Calculations on a (110) slab of orthorhombic Cr3CN in Cmcm (film thickness 5.3 Å) with r2SCAN yield a surface energy of 2.64 J/m².